HSE run on AuCu5Zn2 in Pbam, Ni-for-Au substitution (Ni_Au), 1/4 substitution finished: substitution energy = 0.28 eV
HSE run on Bi3PS3 in P21/m, (010) surface, 4.1 Å film (remark: doubtful: it includes the strain energy of another functional's geometry) finished: surface energy σ = 0.17 J/m2
HSE run on La3ScZn4 in P4/mmm, (110) surface, 9.8 Å film finished: density of states within about 0.2 eV of the Fermi energy = 0.909 states/eV per atom
GGA-PBEsol run on Zn4Ga6Al5In in C2/m finished: density of states within about 0.4 eV of the Fermi energy = 0.359 states/eV per atom, ΔH_mix relative to Zn2Ga3Al3 (Immm) and Zn2Ga3In3 (Immm) = 18.79 meV per atom